First-principles data

Compound, System, Theory, Remark, Segregation energy from a substitutional site in bulk TiSi2 (negative if bound) [eV]
Sn substituting for Ti at the (131) twin boundary in C54 TiSi2, "substituting for Ti 2.6 Å from the boundary plane, one solute atom per 0.73 nm², with a the shortest axis and c the longest", r2SCAN meta-GGA, not checked against measurements, 0.25